Ba$_3$SrTa$_2$O$_9$ (space group P$\bar{3}$m1) was studied in DFT (LDA), where its calculated width of the largest electronic gap close to E$_F$ equals 3.288 eV and its calculated ε(lowest unoccupied) − ε(highest occupied) equals 3.288 eV.